compound, space group, system, functional, remark, result
amorphous Ga-Zn-O with Ga:Zn = 1:1, -, "Zn atom (with a share of the trapped electrons; neighbours O at 1.99, 2.02 and 2.02 Å; nearest metal Ga at 2.62 Å; 1.97 Å from the defect) at an O vacancy with one H 2.2 Å away (charge -1; as H on metal; the missing O was bonded to 1 Ga and 3 Zn; the metals nearest to the vacant site are Ga at 1.5 Å, Zn at 1.7 Å, Zn at 1.8 Å, Zn at 2.0 Å and Ga at 3.3 Å)", r2SCAN, a learned potential made the glass; metals trap two of the electrons, gain of s electrons in the atom's sphere (relative to the same atom without the defect) 0.06
"hydroxylated α-cristobalite SiO2(101) (single silanols, 4.9 OH/nm²)", -, "O atom (in Cl2HO3Si; bonded to O and Si) of the adsorbed product of the step O-SiHCl2* + O3 → O-SiCl2(OOOH)* (earlier: SiHCl3 binds at O-H and loses Cl as HCl), at a coverage of 0.61/nm²", HSE06 ΔSCF on r2SCAN+rVV10 geometries, "its lab check passed, but had no case like this; the product may have lower forms", "core-level O 1s binding energy (from the vacuum level of the adsorbate-free surface, calibrated to one measured line) 539.04 eV; core-level O 1s binding-energy shift (relative to the substrate's own line) 1.09 eV"
diamond-cubic Ge, Fd-3m, "In on Ge's site next to interstitial Li, at the measured lattice, charge 0, C3v symmetry, local vibrational mode: the highest of 2, mainly a stretch of In-Li", r2SCAN, -, share of the mode's kinetic energy (on the defect's Li) 0.87; share of the mode's kinetic energy (on an In 2.59 Å from the defect's Li) 0.06; angle of the motion from a ⟨111⟩ direction (for the defect's Li) 1 degrees
"splitting of H2* into 2 H* on Al3Sc(111) terminated by both Al and Sc, with I precoverage of 6.0 per nm²", -, surface cell area 1.16 nm², harmonic transition-state theory on optB88-vdW//rev-vdW-DF2, the same calculation in rev-vdW-DF2 missed its lab check on clean surfaces' barriers, "log10 of the forward rate constant in s⁻¹ (200 °C) 4.7; log10 of the forward rate constant in s⁻¹ (300 °C) 5.5; log10 of the forward rate constant in s⁻¹ (400 °C) 6.1; log10 of the backward rate constant in s⁻¹ (300 °C, per site at unit coverages) 4.3; log10 of the reaction probability per collision from the gas (300 °C, if the layer doesn't block it) -5.9"
an extra Co atom in amorphous Y2Si2O7, -, "charge 0, mean over cells", r2SCAN+rVV10 on r2SCAN geometries, not checked against measurements; a learned potential made the glass, barrier to migrate 10 Å from its lowest site 1.80 eV
baddeleyite-type HfO2, -, "Mg incorporated on the Hf sublattice, 1 × 10²⁰ cm⁻³ defects in the +1 charge state, 1 unpaired electron each, excluding scattering by free carriers", HSE06 (partly with r2SCAN force constants) + T-matrix and Boltzmann transport, the same calculation in r2SCAN missed its lab check on dopants that give free carriers; leaves out scattering by the defect's spin or reorientation; the host's anharmonic force constants fit less well than usual, mean phonon-defect scattering rate from the mass change alone (1.5 THz) 0.73 ns⁻¹; mean phonon-defect scattering rate from the mass change alone (2 THz) 2.2 ns⁻¹; mean phonon-defect scattering rate from the mass change alone (3 THz) 13 ns⁻¹; mean phonon-defect scattering rate from the mass change alone (4 THz) 37 ns⁻¹; mean phonon-defect scattering rate from the mass change alone (6 THz) 51 ns⁻¹; mean phonon-defect scattering rate from the mass change alone (8 THz) 19 ns⁻¹
"Si0.5Ge0.5(100), with OH on each dimer's Si and H on its Ge, on alternate sides of the row", -, "band of the bend of OH bonded to Si (mixed with the Si-O stretch of OH bonded to Si; motion of the slab's own bonds; one mode per cell) at the reacting site before the step O-H* + SiMe3(NMe2) → O-SiMe3* + HNMe2, 1.2 nm² cell", PBEsol, not checked against measurements; one random arrangement of the alloy, "infrared intensity (per cell, field normal to the surface) 2.6 km/mol"
rutile SnO2, -, "Ga-Zn pair (Ga_Sn–Zn_Sn), charge -2, spin 1/2, about Cs symmetry, nucleus: Sn with 6 O at 2.05 to 2.09 Å, 3.63 Å from the atom with the most spin", PBEsol on HSE06 geometries, the isotropic part lacks core polarization, isotropic ¹¹⁹Sn hyperfine coupling a 30.0 MHz; axial ¹¹⁹Sn hyperfine coupling b (A∥ = a + 2b) -0.32 MHz
pristine iridium (111) substrate, -, "C atom (bonded to 3 H and C; one of 3 alike) of intact adsorbed dicobalt hexacarbonyl tert-butylacetylene, at a coverage of 0.63/nm²", PBEsol ΔSCF on r2SCAN+rVV10 geometries, "its lab check passed, but had no case like this; partly dissociated, with a bond stretched by over 18%; at best metastable, as a reacted form is lower", "core-level C 1s binding energy (from the Fermi level, calibrated to one measured line) 283.41 eV"
theta-Al2O3, -, "Hf-vacancy pair (Hf_Al–V_O), charge 0, spin 1/2, on the Al site with 6 O at a mean 1.93 Å and the O site with 3 Al at a mean 1.79 Å, about Cs symmetry, nucleus: Hf with 5 O at 2.07 to 2.27 Å, part of the defect and with the most spin", HSE06, -, net spin on the atom (in its Voronoi cell) 0.477 electrons; net s spin on the atom (in its PAW sphere) 0.003 electrons; net p spin on the atom (in its PAW sphere) 0.011 electrons; net d spin on the atom (in its PAW sphere) 0.373 electrons
gas-phase dissociation Co(vtms)(CO)(NO) → Co(vtms)(NO) + CO, -, vtms: vinyltrimethylsilane, B2GP-PLYP-D3(BJ)//ωB97X-D3(BJ), not checked against measurements, bond dissociation energy at 0 K 1.71 eV
single Mo adatom on Al(111) with Sn in a quarter of its top layer, -, -, transition-state theory on PBEsol, "not checked against measurements; a lower route may have been missed; the adatom is metastable, as it's lower once it enters or rearranges the surface; the adatom is partly embedded, or the surface buckles under it; the added element's arrangement is assumed; the prefactor is assumed, and may be tenfold off", rate per path of hopping in the easiest direction (25 °C) 2.4e-08 s⁻¹; rate per path of hopping in the easiest direction (100 °C) 0.00038 s⁻¹; rate per path of hopping in the easiest direction (250 °C) 25 s⁻¹; rate per path of hopping in the easiest direction (400 °C) 13000 s⁻¹
Mg at the (11-22)[1-100] symmetric tilt grain boundary in hcp Ru, -, 1.06 solute atoms per nm², r2SCAN, this method missed its lab check, segregation energy from its most stable site in bulk Ru (negative if bound) (most stable site) -0.48 eV
amorphous In-Zn oxide (In:Zn = 2:1), -, "Zn atom (bonded to 4 O; 2.31 Å from the defect) at an O vacancy holding two H (charge +2; as one H on metal and a hydroxyl; the missing O was bonded to 1 In and 2 Zn; nearest metals Zn at 1.7 Å, In at 2.1 Å, Zn at 2.5 Å, In at 3.4 Å and In at 3.5 Å)", r2SCAN, "not checked against measurements; a learned potential made the glass; without the cell's charged background, about 0.2 eV higher per unit of positive charge; with the core hole its sign may differ", initial-state Zn 1s binding-energy shift (relative to its element's mean in the defect-free film) 0.46 eV; initial-state Zn 1s binding-energy shift (relative to the same atom without the defect) 0.16 eV
amorphous LaAlO3, -, "one Kr atom, at one cell's bottleneck, in a ring of 1 Al, 4 La and 5 O atoms, centred 1.32 Å from the nearest atom of the undisturbed glass, closest contact Kr to O 2.73 Å", PBE0-D3(BJ) on r2SCAN+rVV10 geometries, not checked against measurements; a learned potential made the glass; bonds of the glass change; a lower path may be missing; counted from a lower form of the glass, "barrier to diffusion (highest point of the easiest path through the glass, relative to the lowest site) 4.01 eV"
monoclinic ZrO2, "P2_1/c, monoclinic", "Sr-Ta pair (Sr_Zr–Ta_Zr), ground-state structure at each charge state q", r2SCAN, the supercell may bias an open shell's anisotropy; not checked against measurements, "lowest principal value of the elastic dipole (positive if it expands the crystal) (charge -2, Fermi level at the valence band top) 6.9 eV; middle principal value of the elastic dipole (positive if it expands the crystal) (charge -2, Fermi level at the valence band top) 12.2 eV; highest principal value of the elastic dipole (positive if it expands the crystal) (charge -2, Fermi level at the valence band top) 20.3 eV"
gaseous SnH2, -, name: tin dihydride, binary-encounter-Bethe (BEB) theory on G0W0 levels//ωB97X-D3(BJ), this method missed its lab check, peak total electron-impact ionization cross section 5.98 Å²
single Sb atom adsorbed at the B step edge (triangular microfacet) of Pt(111), -, -, PBEsol, -, distance to the nearest Pt atom (at the step's foot) 2.65 Å; Bader charge (at the step's foot) 0.76 e; magnitude of its Hirshfeld spin moment (at the step's foot) 0.00 μB
the reaction AlH3(N(CH3)3)* → AlH2(N(CH3)3)* + H* on Mo(110) precovered with 2.3 acac per nm², -, "1.75 nm² cell, acac: acetylacetonate", harmonic transition-state theory on rev-vdW-DF2, "this method missed its lab check on clean surfaces' barriers; the layer has a lower arrangement that the search missed; may be too fast, as any rise to the separated fragments isn't counted", "log10 of the reaction probability per collision from the gas (300 °C, if the layer doesn't block it) 0.0"
Ge dangling bond back-bonded to three Ge atoms near the Al2O3/Ge(001) interface, -, "0.6 Å into the Ge from interface 2, the lower (001) face of Ge against Al2O3, total charge 0, reaction: among the atoms of Ge• + HCl, a step that breaks O-Al, Al-Cl, O-H and Al-Cl and forms Ge-Cl, Ge-H and Al-O", r2SCAN+rVV10, one path at one site in one model; not checked against measurements, energy of the initial state relative to the neutral dangling bond alone and HCl in the gas -1.69 eV; energy of the final state relative to the neutral dangling bond alone and HCl in the gas 0.35 eV
"MFM capacitor at 0 V (ferroelectric: tetragonal P4mm BaTiO3 (001), both electrodes: Pt (001))", -, "film of 17 cation planes ending in BaO, fcc Pt taking the film's in-plane lattice, abrupt single-domain model, one complete Pb layer replacing the outermost cations at the top interface, top interface at the head of P", PBEsol on r2SCAN+rVV10 geometries, the same calculation in HSE06 missed its lab check, electron barrier (interface that the polarization points away from) 0.51 eV; electron barrier (interface that the polarization points toward) 0.42 eV; hole barrier (interface that the polarization points away from) 1.32 eV; hole barrier (interface that the polarization points toward) 1.41 eV
HfO2/SiO2 gate stack on Si(110), -, Si atom (bonded to 3 O at 1.71 Å and 1 Hf at 3.13 Å; 1.3 Å from the defect's centre; 1.6 Å into the amorphous SiO2 from the Si/SiO2 interface at the channel's upper face) at an O vacancy (charge 0; 2.2 Å into the amorphous SiO2 from the SiO2/HfO2 interface nearest the channel's upper face) in a stack, HSE06, one small model of the interface, intrinsic-atomic-orbital (IAO) charge of Si (ground state) 0.98 e
Re4 cluster on Co(0001), -, "minimum-energy configuration found, non-reacted with the surface", r2SCAN+rVV10, this method missed its lab check; the program warned about an electronic state, binding energy per atom against isolated adatoms (positive if bound) 1.63 eV; energy to detach one atom as an isolated adatom 2.63 eV; energy per atom relative to the bulk metal 2.02 eV; binding energy per atom against free atoms (positive if bound) 5.94 eV; energy to split into adsorbed clusters of 2 and 2 atoms 3.30 eV
"In-segregated Mo(110)/3C-SiC(111) coincidence interface, Si-terminated", -, "area per solute 0.84 nm², supercell with 6:5 surface cells, rotation angle 19.5°, in-plane strains in SiC of 2.3% and 0.2%", RPBE, "not checked against measurements; an idealized interface, with no sites tried inside the SiC", segregation energy from a substitutional site in bulk Mo (negative if bound) (most stable site) -0.11 eV